First-principles data

DFT-LDA run on In6SnO14H7 [P1, no. 1], compare: mixture finished: computed band gap in LDA = 0.00 eV